[r2SCAN+rVV10] Ti (single atom) / pristine free-standing graphene, activated state for permeation through the membrane: atom–sheet distance, measured from the sheet's mid-plane = 0.43 Å, electrons lost by Ti according to Bader charge analysis = 1.77 e, minimum Ti–C separation = 1.93 Å, energy penalty for distorting the sheet = 13.18 eV